Computed values

r2SCAN molecular dynamics predicts that a recoiling Hf atom in hafnium oxide (HfO2) (monoclinic baddeleyite structure, axes a < b < c, β = 99°, bonded to 7 O, 192-atom cell at 0 K, kicked along [1 0.27 -0.19], 39° from pointing at a bonded neighbour, on a line that passes 0.9 Å from the O atom 4.3 Å ahead, one trajectory after a recoil of 11.9 eV) has a number of vacant Hf sites left of 0.00, a number of vacant O sites left of 0.00, a number of atoms left out of place (interstitial, shifted or on another element's site) of 1, a number of atoms that took a like atom's site of 0.00 and a final distance of the struck atom from its site of 1.3 Å.